We ran LAK on r2SCAN geometries on an In atom (bonded to 5 O at 2.08 to 2.17 Å) in amorphous In-Ga-Zn oxide (In:Ga:Zn = 10:1:1) (defect-free, quenched sample 7) (remark: such values missed their lab check, which had only other elements; a learned potential made the glass) and found that its ¹¹⁵In quadrupole coupling C_Q (eQV_zz/h) is 153 MHz.

When an O atom (bonded to 3 In; 2.97 Å from the defect) at an O vacancy (charge +2; the missing O was bonded to 3 In and 1 Ga; nearest metals In at 2.2 Å, In at 2.3 Å, In at 2.5 Å, Ga at 2.6 Å and Ga at 3.1 Å) in amorphous indium gallium zinc oxide with an atomic ratio of In:Ga:Zn = 2:1:3 is calculated with HSE06 on r2SCAN geometries (remark: such values missed their lab check; a learned potential made the glass), the nuclear quadrupole coupling constant C_Q of ¹⁷O is 5.51 MHz.